Simulation summary

crystal & system & theory & remark & ratio of linear lattice strain to dopant concentration, ε/N [Å3] & calculated shift in band-gap energy when only the dopants' lattice strain is included [eV] \\
\hline
InAs (F-43m) with F on 3.12% of the As sites (5.6×10²⁰ cm⁻³) & periodic array of neutral dopants, at the undoped r2SCAN+rVV10 lattice, site symmetry mm2 & r²SCAN & not checked against measurements & -5.52 & 0.051 \\